Calculated properties

GW (G₀W₀@r2SCAN) run on delafossite CuAlO2 (space group R-3m) finished: computed band-gap energy = 3.4 eV
r2SCAN+U run on LuCrO4 (space group I4122) finished: root-mean-square displacement of Lu along one axis at 298 K = 0.068 Å, root-mean-square displacement of Cr along one axis at 298 K = 0.065 Å, root-mean-square displacement of O along one axis at 298 K = 0.093 Å
r2SCAN with HSE06's shift run on amorphous In₁₂Te₈₈ finished: computed Tauc-plot optical bandgap = 0.754 eV
r2SCAN+rVV10 run on rhombohedral GaInAsP (space group R3m, #160) finished: root-mean-square displacement of In along one axis at 298 K = 0.111 Å, root-mean-square displacement of Ga along one axis at 298 K = 0.098 Å, root-mean-square displacement of As along one axis at 298 K = 0.104 Å, root-mean-square displacement of P along one axis at 298 K = 0.092 Å
DFT-r2SCAN run on amorphous Fe77B16Si7 (remark: a learned potential made the glass) finished: elastic modulus = 138.934 GPa
r2SCAN+rVV10 and r2SCAN run on tetragonal GaZn₂CuTe₄ (space group I4̄2m, #121) finished: polaron effective mass mp* (holes) = 0.47 m0
HSE06 + SOC run on cubic ZnAgF₃ (space group Pm3̄m, #221), holes finished: thermoelectric power (TEP) at 900 K with doping of 1e+18 per cubic centimetre = 955 uV/K, thermoelectric power (TEP) at 900 K with doping of 1e+19 per cubic centimetre = 757 uV/K, thermoelectric power (TEP) at 900 K with doping of 1e+20 per cubic centimetre = 558 uV/K, thermoelectric power (TEP) at 900 K with doping of 1e+21 per cubic centimetre = 361 uV/K
DFT-HSE06 run on monoclinic WZnO₄ (space group P2/c, #13), interstitial zinc (remark: further charges may be stable) finished: E(+/0) - E_VBM = 3.94 eV, E_CBM - E(+/0) = 0.45 eV
r2SCAN shifted to the HSE06 gap run on monoclinic Re₂La₃O₁₀ (space group C2/m, #12) finished: direct-transition absorption coefficient α(589 nm) = 15 per μm
DFT-r2SCAN run on Ag4Au4Ge (space group I4/mmm) finished: main component Vzz of the EFG tensor at Au = -2.99 ×10²¹ V/m², EFG asymmetry parameter η at the Au site = 0.14, absolute value of the nuclear quadrupole coupling constant of gold = 39.6 MHz, highest Au NQR frequency = 19.9 MHz
DFT-r2SCAN run on Na5Co3F12 (space group P-62m) finished: mean-field critical temperature = 37 K, Curie-Weiss temperature θCW = 37 K
r2SCAN+rVV10 run on monolayer SnSe on a Ru(0001) electrode (remark: the sheet didn't stay whole) finished: monolayer–substrate separation = 2.006 Å
DFT-r2SCAN run on hexagonal ZnAg₅ (space group P6̄2m, #189) finished: hyperbolic bandwidth = 0.00 eV
r2SCAN + SOC run on tetragonal NbCrMnO₆ (space group P4₂nm, #102) finished: magnetocrystalline anisotropy constant = -0.0048 MJ/m³, E_MCA = -0.0014 meV per magnetic atom
DFT-HSE06 run on molybdenite (MoS₂) (space group P6₃/mmc, #194), defect pair of a phosphorus atom occupying a sulfur lattice site and a tantalum atom occupying a molybdenum lattice site finished: E_bind (P_S⁻ + Ta_Mo⁻ + 2 h⁺ -> (P_S-Ta_Mo)⁰, positive = bound) = -0.13 eV, E_bind (P_S⁻ + Ta_Mo⁻ + h⁺ -> (P_S-Ta_Mo)⁻, positive = bound) = -0.24 eV
DFT-r2SCAN run on monoclinic NbP₄O₁₂ (space group C2/c, #15), temp. 300 K finished: lattice thermal conductivity (kL) = 2.5 W m⁻¹ K⁻¹, lattice thermal conductivity κ_pure of isotopically pure material = 2.5 W m⁻¹ K⁻¹, κ_lat (grain size 100 nm) = 1.9 W m⁻¹ K⁻¹, phononic thermal diffusivity = 1.3 mm²/s, anharmonic phonon linewidth as a percentage of phonon frequency (weighted by heat capacity) = 2.3